{"formula": "VIr", "sg": "I41/amd", "case": "fixed TaIr cell", "xc": "DFT (LDA)", "electronic density of states near the Fermi level (within about 0.2 eV) [states/eV per atom]": 1.176, "mean carrier speed at the Fermi energy [10⁵ m/s]": 2.796}
{"formula": "Sc3InN4", "sg": "I4/mmm", "case": "at 3 GPa", "xc": "evGW@r2SCAN", "theoretical direct band gap [eV]": 2.050}
{"formula": "MgSeO4", "sg": "I-4", "xc": "SevenNet-l3i5+D3(BJ) (machine-learned potential)", "V/N [A^3/atom]": 18.3}
{"formula": "BiAlO3", "sg": "Cm", "xc": "SevenNet-0 (machine-learned potential)", "highest phonon frequency at q = 0 for the cell used in the calculation [cm⁻¹]": 741.7}
{"formula": "Ca2AuNi2", "sg": "Immm", "xc": "DFT (r2SCAN)", "mass per unit volume [g/cm³]": 6.819, "average nearest-neighbor distance [angstrom]": 2.633, "unit-cell parameter a [angstrom]": 4.345, "b lattice parameter [angstrom]": 5.178, "c [angstrom]": 8.540, "Au-site bond length averaged over the 4 nearest neighbours [angstrom]": 2.587}
{"formula": "Ag3PS4", "sg": "Pmn21", "case": "+1.5% biaxial strain in the (001) plane", "xc": "hybrid DFT (HSE06)", "maximum first-shell P–neighbour separation r_max [angstrom]": 2.068, "perpendicular strain ε⊥ along the (001) normal [%]": -1.275}
{"formula": "AuInSb", "sg": "P4/nmm", "xc": "rSCAN", "electronic density of states near the Fermi level (within about 0.2 eV) [states/eV per atom]": 0.330}
{"formula": "Al2B5N6P", "sg": "R3m", "case": "+3% biaxial strain in the (0001) plane", "xc": "DFT (r2SCAN)", "unit-cell parameter a [angstrom]": 2.910, "c [angstrom]": 48.27, "mass per unit volume [g/cm³]": 3.139, "average nearest-neighbor distance [angstrom]": 1.645, "shortest P–X distance (X in the first shell) [angstrom]": 1.853, "maximum first-shell P–neighbour separation r_max [angstrom]": 1.950}
{"formula": "La6Sc2SO", "sg": "Fm-3m", "xc": "DFT (PBEsol)", "heat of formation [eV atom⁻¹]": -0.92}
{"formula": "cubic perovskite BaMoO3", "sg": "Pm-3m", "case": "-2% uniaxial strain along [111]", "xc": "hybrid DFT (HSE06)", "min. optical phonon freq. at Γ (imag. as negative) [cm⁻¹]": 140.7}
{"formula": "ordered Sn0.25Si0.25Ge0.5", "sg": "Fmm2", "case": "biaxially strained by +4.5% in the (010) plane, cell otherwise fixed", "xc": "DFT (PBEsol)", "electronic density of states near the Fermi level (within about 0.2 eV) [states/eV per atom]": 0.088, "E_strain [meV atom⁻¹]": 40.49, "⟨σ∥⟩ (tension positive) [GPa]": 5.072}
{"formula": "CsHS", "sg": "P21/m", "xc": "rSCAN", "theoretical energy band gap [eV]": 3.53}
{"formula": "GaAl4N2Sb3", "sg": "I-4m2", "xc": "r2SCAN+SOC", "theoretical energy band gap [eV]": 0.00}
{"formula": "Nb2VCuAu", "sg": "I4mm", "xc": "optB88-vdW", "electronic density of states near the Fermi level (within about 0.4 eV) [states/eV per atom]": 0.712}
{"formula": "ordered Ti2Se0.5S0.5", "sg": "P-6m2", "xc": "PBEsol+SOC", "remark": "doubtful: the average over energy may be far from the value at the Fermi level itself, and can even change the other way", "electronic density of states near the Fermi level (within about 0.2 eV) [states/eV per atom]": 0.664}
{"formula": "CaLa2PtO", "sg": "P4/mmm", "xc": "DFT (r2SCAN)", "V/N [A^3/atom]": 22.9}
{"formula": "ScMn5", "sg": "F-43m", "xc": "DFT (r2SCAN)", "remark": "not the ground state; doubtful", "heat of formation [eV atom⁻¹]": 0.09}
{"formula": "ordered Ba0.75Ca0.25S", "sg": "P4/mmm", "xc": "DD-RSH-CAM", "theoretical direct band gap [eV]": 3.805}
{"formula": "SrInO3", "sg": "Pm-3m", "xc": "hybrid DFT (HSE06)", "V/N [A^3/atom]": 14.0}
{"formula": "Mg2AuAg", "sg": "P4/mmm", "xc": "DFT (LDA)", "remark": "doubtful", "unscreened plasma energy in the basal plane [eV]": 8.208}
{"formula": "TaWMo2C4", "sg": "P2/m", "xc": "DFT (r2SCAN)", "electronic density of states near the Fermi level (within about 0.2 eV) [states/eV per atom]": 0.502}
{"formula": "ZrTiRuN3", "sg": "P312", "xc": "DFT (PBEsol)", "remark": "doubtful", "electrical resistivity at 300 K [μΩ cm]": 140.3}
{"formula": "Ba2SbZnN", "sg": "P4/mmm", "xc": "hybrid DFT (HSE06)", "bulk modulus K [GPa]": 43}
{"formula": "GaBrI2", "sg": "C2/m", "xc": "PET-OMAD-S+D3(BJ) (machine-learned potential)", "remark": "without LO-TO splitting", "highest Γ-point phonon frequency [cm⁻¹]": 272}
{"formula": "BaAuZn2Sn", "sg": "I4mm", "xc": "SevenNet-l3i5 (machine-learned potential)", "min. optical phonon freq. at Γ (imag. as negative) [cm⁻¹]": 28.52}
{"formula": "Rb3AlH6", "sg": "Fm-3m", "xc": "WC", "V/N [A^3/atom]": 16.6}
{"formula": "Ta5Si", "sg": "Cmmm", "xc": "rev-vdW-DF2", "electronic density of states near the Fermi level (within about 0.2 eV) [states/eV per atom]": 0.753}
{"formula": "La2Ni3Ge", "sg": "P-6m2", "case": "under biaxial strain of +1% in the (0001) plane", "xc": "DFT (PBEsol)", "remark": "without LO-TO splitting", "highest Γ-point phonon frequency [cm⁻¹]": 237}
{"formula": "PbGeSTe", "sg": "Cm", "xc": "hybrid DFT (HSE06)", "theoretical energy band gap [eV]": 0.73}
{"formula": "Sc3N2S", "sg": "Immm", "xc": "PET-OMAD-S (machine-learned potential)", "remark": "without LO-TO splitting", "highest Γ-point phonon frequency [cm⁻¹]": 497}
{"formula": "Ta2FeCoPt4", "sg": "Cmmm", "case": "fixed Ta2FeCoNi4 cell", "xc": "DFT (r2SCAN)", "min. optical phonon freq. at Γ (imag. as negative) [cm⁻¹]": 99.11}
{"formula": "CuSbSe", "sg": "Pnma", "xc": "hybrid DFT (HSE06)", "V/N [A^3/atom]": 25.2}